Simulation summary

formula & system & theory & remark & result \\
\hline
reaction SiH3CH3* → CH3* + SiH3* on Si-terminated PtSi(011) (axes b < a < c) precovered with 3.8 CH3 per nm² & 1.58 nm² cell & harmonic transition-state theory on RPBE//rev-vdW-DF2 & the reactant is unbound in this method, so this means little & log10 of the forward rate constant in s⁻¹ at 200 °C -5.7; log10 of the forward rate constant in s⁻¹ at 300 °C -2.8; log10 of the forward rate constant in s⁻¹ at 400 °C -0.7 \\
the reaction NiCl2* + H* → NiCl* + HCl* on Al/Ni-terminated NiAl(110) precovered with 12.8 H per nm² & 0.94 nm² cell & harmonic transition-state theory on optB88-vdW//rev-vdW-DF2 & the same calculation in rev-vdW-DF2 missed its lab check on clean surfaces' barriers; the layer rearranges into a higher form than its reference, and a lower one may exist & base-10 logarithm of the per-site forward rate constant in s⁻¹ at 200 °C and unit coverages 3.4; base-10 logarithm of the per-site forward rate constant in s⁻¹ at 300 °C and unit coverages 5.4; base-10 logarithm of the per-site forward rate constant in s⁻¹ at 400 °C and unit coverages 6.8; common logarithm of the rate constant of the back reaction in s⁻¹ per site, at 300 °C and unit coverages 11.7 \\
reaction Rh(acac)(cod)* → Rh(cod)* + acac* on Rh(111) precovered with 15.9 Zn per nm² & 1.57 nm² cell, acac: acetylacetonate, cod: 1,5-cyclooctadiene & harmonic transition-state theory on RPBE//rev-vdW-DF2 & may be too fast, as any rise to the separated fragments isn't counted; the reactant is unbound in this method, so this means little & log10 of the forward rate constant in s⁻¹ at 200 °C 2.2; log10 of the forward rate constant in s⁻¹ at 300 °C 4.2; log10 of the forward rate constant in s⁻¹ at 400 °C 5.6 \\
CCCCC* dissociating to CCC* + C2* on Al/Cu-terminated η2 CuAl(001) in the b < c < a axis convention & - & harmonic transition-state theory on RPBE//rev-vdW-DF2 & the barrier may be far too high, as the path may not begin at the reactant's lowest pose & log10 of the forward rate constant in s⁻¹ at 200 °C -7.6; log10 of the forward rate constant in s⁻¹ at 300 °C -4.0; log10 of the forward rate constant in s⁻¹ at 400 °C -1.5; common logarithm of the rate constant of the back reaction in s⁻¹ per site, at 300 °C and unit coverages 7.4 \\
decomposition of adsorbed Ru(acac)3 to adsorbed Ru(acac)2 and adsorbed acetylacetonate on the ruthenium (0001) surface precovered with 15.7 zinc atoms per square nanometer & 1.59 nm² cell, acac: acetylacetonate & harmonic transition-state theory on rev-vdW-DF2 & this method missed its lab check on clean surfaces' barriers; DFT didn't follow the whole path; may be too fast, as any rise to the separated fragments isn't counted & log10 of the forward rate constant in s⁻¹ at 200 °C 4.4; log10 of the forward rate constant in s⁻¹ at 300 °C 5.7; log10 of the forward rate constant in s⁻¹ at 400 °C 6.5; log10 of the reaction probability per gas-surface collision at 300 °C -9.3 \\
surface step HfF* + H* → Hf* + HF* on a HfN(100) surface terminated by both Hf and N & - & harmonic transition-state theory on r2SCAN+rVV10//rev-vdW-DF2 & the same calculation in rev-vdW-DF2 missed its lab check on barriers; freeing the products takes more than this barrier; a lower minimum lies just before the saddle; only an estimate, as no saddle converged; a reactant or product has no intact minimum & base-10 logarithm of the per-site forward rate constant in s⁻¹ at 200 °C and unit coverages -18.9; base-10 logarithm of the per-site forward rate constant in s⁻¹ at 300 °C and unit coverages -13.4; base-10 logarithm of the per-site forward rate constant in s⁻¹ at 400 °C and unit coverages -9.6 \\
surface reaction CH$_{3}$OH_ads → CH$_{3}$O_ads + H_ads on Mo(321) with 9.0 × 10¹⁴ cm⁻² of preadsorbed CO & 1.11 nm² cell & harmonic transition-state theory on r2SCAN+rVV10//rev-vdW-DF2 & the same calculation in rev-vdW-DF2 missed its lab check on clean surfaces' barriers; the layer has a lower arrangement that the search missed; the layer rearranges into a higher form than its reference, and a lower one may exist; the search may have missed a lower arrangement of the layer & log10 of the forward rate constant in s⁻¹ at 200 °C 6.4; log10 of the forward rate constant in s⁻¹ at 300 °C 7.6; log10 of the forward rate constant in s⁻¹ at 400 °C 8.5 \\
reaction Ti(N(CH3)2)Cl* → Ti(N(CH3)2)* + Cl* on Si/Ti-terminated C54-TiSi2(131) (axes a < b < c) & - & harmonic transition-state theory on optB88-vdW//rev-vdW-DF2 & the same calculation in rev-vdW-DF2 missed its lab check on barriers; the saddle has no imaginary mode on a rigid slab & log10 of the forward rate constant in s⁻¹ at 200 °C -1.2; log10 of the forward rate constant in s⁻¹ at 300 °C 1.2; log10 of the forward rate constant in s⁻¹ at 400 °C 2.9; common logarithm of the rate constant of the back reaction in s⁻¹ per site, at 300 °C and unit coverages 10.0 \\
O-transfer step from adsorbed OCHCC(O)O to the Ir(100) surface, OCHCC(O)O* → CHCC(O)O* + O* & - & harmonic transition-state theory on RPBE//rev-vdW-DF2 & the barrier may be too low, as DFT didn't follow the whole path & log10 of the forward rate constant in s⁻¹ at 200 °C 2.5; log10 of the forward rate constant in s⁻¹ at 300 °C 4.4; log10 of the forward rate constant in s⁻¹ at 400 °C 5.7; common logarithm of the rate constant of the back reaction in s⁻¹ per site, at 300 °C and unit coverages 4.9 \\
reaction Co(tmeda)Cl2* → Co(CH3N(CH2)CH2CH2N(CH3)CH3)Cl2* + H* on Co/Si-terminated CoSi2(110) & tmeda: tetramethylethylenediamine & harmonic transition-state theory on RPBE//rev-vdW-DF2 & - & log10 of the forward rate constant in s⁻¹ at 200 °C -1.0; log10 of the forward rate constant in s⁻¹ at 300 °C 1.4; log10 of the forward rate constant in s⁻¹ at 400 °C 3.1; common logarithm of the rate constant of the back reaction in s⁻¹ per site, at 300 °C and unit coverages -0.6; log10 of the reaction probability per gas-surface collision at 300 °C -18.8 \\
the reaction MoO2Cl2* + H* → MoO2Cl* + HCl* on Si-terminated tetragonal MoSi2(112) precovered with 7.3 H per nm² & 1.24 nm² cell & harmonic transition-state theory on optB88-vdW//rev-vdW-DF2 & the same calculation in rev-vdW-DF2 missed its lab check on clean surfaces' barriers; the surface itself rearranges; the layer rearranges into a higher form than its reference, and a lower one may exist; an adsorbed state may be short-lived; it may split as it lands; the barrier may be far too high, as the path may not begin at the reactant's lowest pose; may be too fast, as any rise to the separated fragments isn't counted & base-10 logarithm of the per-site forward rate constant in s⁻¹ at 200 °C and unit coverages -16.5; base-10 logarithm of the per-site forward rate constant in s⁻¹ at 300 °C and unit coverages -11.2; base-10 logarithm of the per-site forward rate constant in s⁻¹ at 400 °C and unit coverages -7.4 \\
Langmuir–Hinshelwood step H$_{2}$* + Cl* → HCl* + H* on Cl-precovered (8.6 Cl per nm²) Al/Sc-terminated Al$_{3}$Sc(111) & 1.16 nm² cell & harmonic transition-state theory on optB88-vdW//rev-vdW-DF2 & the same calculation in rev-vdW-DF2 missed its lab check on clean surfaces' barriers & base-10 logarithm of the per-site forward rate constant in s⁻¹ at 200 °C and unit coverages -4.5; base-10 logarithm of the per-site forward rate constant in s⁻¹ at 300 °C and unit coverages -2.0; base-10 logarithm of the per-site forward rate constant in s⁻¹ at 400 °C and unit coverages -0.3; common logarithm of the rate constant of the back reaction in s⁻¹ per site, at 300 °C and unit coverages 7.5 \\